Calculated properties

C2N2S3 [Pnma] | r²SCAN+D3(BJ) (remark: doubtful: it relaxed to a cell whose proportions differ from the given one's by over 8%) | effective mass of electrons: 0.81 m_e